Ca8Zn3CoSi8O28 (P-4, no. 81) | r²SCAN+U | number of 3d electrons per zinc atom in filled states: 9.9 | normalized first moment of the occupied Zn 3d projected density of states about the VBM: -4.54 eV | number of 3d electrons per cobalt atom in filled states: 7.2 | normalized first moment of the occupied Co 3d projected density of states about the VBM: -2.25 eV | number of 3p electrons per silicon atom in filled states: 0.9 | normalized first moment of the occupied Si 3p projected density of states about the VBM: -5.05 eV
Y-Rh-Al compound Y2Rh2Al (C2/c, no. 15) | DFT (r2SCAN) | spectral reflectance R(λ) at 450 nm: 49 % | spectral reflectance R(λ) at 550 nm: 49 % | spectral reflectance R(λ) at 633 nm: 52 % | spectral reflectance R(λ) at 650 nm: 53 %
Cs2S2O8 (P21/c) | DFT (r2SCAN) | bulk/shear modulus ratio: 2.13 | speed of sound (longitudinal): 2.85 km s⁻¹ | speed of sound (transverse waves): 1.53 km s⁻¹ | average sound speed v_avg: 1.71 km s⁻¹ | T_D: 193 K | κ_ph,min: 0.47 W m⁻¹ K⁻¹
TlCrBr2F (P4/mmm, no. 123) | r²SCAN+U+rVV10 | onset of interband transitions: 1.65 eV | solar absorptance at zero transmittance: 83 % | luminous transmittance T_lum for a 10 nm thin film: 80 % | width of the energy range where the principal components of Re ε differ in sign: 0.07 eV | interband ε_2 averaged over 800–2500 nm: 0.09